rev-vdW-DF2 gives the reaction TiCp(NH)Cl2* → TiCpCl2* + NH* on N/Ti-terminated TiN(100) (remark: a lower path, on which other bonds change too, may exist; a much lower path may exist) a Ti-N distance in the transition state (breaking bond) of 2.44 Å, a magnitude of the transition state's imaginary frequency (rigid slab) of 255 cm-1, a net Bader charge on the adsorbate in the transition state of -0.78 e and a zero-point correction to the forward barrier of 0.00 eV.
a mean-field microkinetic model on r2SCAN+rVV10//rev-vdW-DF2 (worse than guessing on published processes) predicts that thermal ALD of NiSi on Ni/Si-terminated NiSi(111) from Ni(tmeda)Cl2, then SiH3Cl (doses: 10 Pa for 2 s then 100 Pa for 10 s, with 5 s purges, tmeda: tetramethylethylenediamine) (remark: this model missed its lab check; growth from the precursor alone may be false; the model has no sink for the precursor's carbon, so any that stays limits growth; no sign that the precursor is stable; some by-products' volatility is assumed; the precursor may be bound too weakly, as this method favours another spin; a dose's limit may be the assumed depth at some temperatures) has a highest temperature of the ALD window (scanned from 50 to 400 °C) of 400 °C.
RPBE on rescaled r2SCAN geometries predicts that a substrate-free layer, 1.76 nm thick, parallel to the (111) plane of Rh (Fm-3m) (slab of 8 atomic layers, ordered F adlayer (8 atoms/nm²) on the top surface, 300 K, transport along [10-1]) (remark: not checked against measurements) has a ballistic conductance per width (Fermi level shifted by -0.2 eV) of 36.9 G₀/nm, a ballistic conductance per width (Fermi level shifted by -0.1 eV) of 36.0 G₀/nm, a ballistic conductance per width (Fermi level shifted by +0.1 eV) of 33.1 G₀/nm and a ballistic conductance per width (Fermi level shifted by +0.2 eV) of 32.9 G₀/nm.
r2SCAN+rVV10 gives the etch step CCl4(g) → CCl (on 1 Ir) + Cl (on 1 Ir) + 2 Cl (each on 3 Ir) (CCl4 breaking its C-Cl bond) on bare iridium (111) facet (simulation cell with a 1.02 nm² cross-section parallel to the surface) (remark: a structure isn't fully relaxed) a Cl-C distance at the transition state (a bond that the reaction breaks) of 2.50 Å and a lower bound on the transition state's imaginary frequency of 95 cm-1.
rev-vdW-DF2//r2SCAN+rVV10 gives MoCl5 adsorbed on a full inhibitor layer of (dimethylamino)trimethylsilane (bound by SiMe3(NMe2) → SiC3H9* + C2H6N*; 1.3 per nm²), less one molecule per cell, on bare TiSi2(001) in the C54 phase (cell footprint 1.57 nm²) (remark: not checked against measurements; the inhibitors move aside, over an unknown barrier; the slab has a lower form) a molecular adsorption energy (negative if bound) of -7.19 eV.
LC-ωPBE-D3(BJ)/SMD//B3LYP-D4 gives the breaking of the Si-Ge bond in a cluster model of SiGe, SiHF2-GeH3, on reaction with HF in the aqueous phase (extra explicit waters: 3, etchant: 1 M, mechanism: associative) (remark: this method missed its lab check; in ωB97M-V/SMD it lies below a neighboring minimum, so is no barrier from that side) a Gibbs energy of the first transition state relative to the separated reactants (Si-F forms and H transfer, 25 °C) of 27.1 kJ/mol.
r2SCAN+rVV10 on r2SCAN geometries predicts that the recoil ejection of CH3 from the surface of α-cristobalite SiO2(101) with 4.9 Si-CH3 per nm² (T = 0 K, supercell area 1.63 nm², outward normal recoil of the whole CH3 species, with its C atom 0.70 Å deeper than the topmost atom and 1 C–Si bond to the surface) (remark: not checked against measurements) has a frozen-atom removal energy (to take neutral CH3 far away with every atom frozen) of 4.60 eV.
HSE06 on r2SCAN geometries gives a Ga atom (bonded to 4 O; 3.22 Å from the defect) at interstitial H (charge +1; as a hydroxyl; nearest metals Zn at 2.5 Å, Zn at 2.5 Å, In at 2.6 Å, In at 2.8 Å and In at 3.1 Å) in am-InGaZnO4 (remark: such values missed their lab check; a learned potential made the glass; includes a lasting rearrangement of the glass) a quadrupole coupling C_Q of ⁷¹Ga of 13.8 MHz.
r²SCAN gives Bi interstitial in carbon-doped oxide (SiCOH) with CH3:Si = 2:3 (electron chemical potential at midgap) (remark: not checked against measurements; the glass is a bond-switching model) a most stable charge state of 0.00 e.
ωB97M-V//r2SCAN+rVV10 with a CCSD(T) cluster correction predicts that the reaction H* + H* → H2(g) (recombinative desorption; both atoms leave one Ge atom) with both atoms from the first of two neighbouring top atoms that aren't dimerised (GeH-H and GeH-H) on H-covered Ge(001)-2×1, strained by −1.5% in its plane (2.48 nm² cell) (remark: not checked against measurements) has a reaction energy (to the separated products) of 1.12 eV and a reaction energy (to the adsorbed products, before desorption) of 1.24 eV.
r2SCAN with HSE06 band edges predicts that Mg incorporated on the Cd sublattice in zinc blende CdS (F-43m) (dopant-favourable growth limit, (Δμ_Mg, Δμ_Cd) = (-1.74, 0) eV with respect to the elements) (remark: not checked against measurements) has a formation energy with Fermi level at valence band top (charge +2) of 0.70 eV, a formation energy with Fermi level at valence band top (charge 0) of 0.08 eV and a formation energy with Fermi level in mid gap of 0.08 eV.
HSE06+rVV10 on r2SCAN+rVV10 geometries gives a single Ga atom on free-standing graphene with a divacancy co-doped by N and O alternating over its 4 rim sites (remark: the same calculation in r2SCAN+rVV10 missed its lab check) a binding energy (at its deepest site, against the free atom, positive if bound) of 2.65 eV, an energy relative to the free atom (at the transition state for passing through) of -0.97 eV, an energy relative to an adatom on the pristine sheet (at its deepest site) of -1.65 eV and an energy relative to an adatom on the pristine sheet (at the transition state for passing through) of 0.03 eV.
HSE06 predicts that interstitial C near the interface of SiO2 on 4H-SiC(11-20) (0.9 Å into the amorphous SiO2 from interface 1, bonded to 1 C + 2 Si at charge +2, bonded to 1 C + 2 Si at charge -2) (remark: one site in one model; includes a wider rearrangement of the stack; the defect moves or rebonds away from this site; this method missed its lab check; includes rebonding) has a vertical level above valence band of 4H-SiC (charge 0 to -1) of 3.56 eV, a relaxation energy after the vertical transition (charge 0 to -1) of 1.14 eV, a vertical level above valence band of 4H-SiC (charge -1 to 0) of 0.28 eV, a relaxation energy after the vertical transition (charge -1 to 0) of 2.15 eV and a mass-weighted displacement ΔQ between the charge states (0/-1) of 11.9 amu^½ Å.
DD-r2SCAN predicts that the O vacancy in zincite (ZnO) (overall spin moment 1 μB when the defect charge is +1, 0 μB when it is 0) (remark: one charge is never the lowest (negative U); such values missed their lab check) has a relaxation energy (charge +1, from the geometry of charge 0) of 1.20 eV, a Huang Rhys factor (charge +1, from the geometry of charge 0) of 71, an effective phonon energy (charge +1, along the +1/0 configuration coordinate) of 14 meV, a relaxation energy (charge 0, from the geometry of charge +1) of 1.15 eV, a Huang Rhys factor (charge 0, from the geometry of charge +1) of 51 and an effective phonon energy (charge 0, along the +1/0 configuration coordinate) of 19 meV.
a collision-limit estimate on CCSD(T)//PBE0-D3(BJ) gives the gas-phase reaction YCp2I → YCp2 + I (remark: not checked against measurements; the program warned about an electronic state) a log10 of an upper bound on the high-pressure rate constant in s⁻¹ (200 °C) of -28.2, a log10 of an upper bound on the high-pressure rate constant in s⁻¹ (300 °C) of -20.3 and a log10 of an upper bound on the high-pressure rate constant in s⁻¹ (400 °C) of -14.8.
RPBE//rev-vdW-DF2 predicts that CHC(O)O* → CC(O)O* + H* on Mo(110) has an activation barrier from the adsorbed reactant of 1.03 eV.